Calculated properties

Compound & Space group & Case & Functional & Theoretical band gap [eV] \\
\hline
TiIrCu$_4$ intermetallic & F$\bar{4}$3m & (001) in-plane biaxial strain of +1.2% & OFR2 & 0.00 \\
strontium zinc oxide (Sr$_2$ZnO$_3$) & P$\bar{3}$m1 & in the Ca$_2$ZnO$_3$ lattice & r2SCAN & 3.87 \\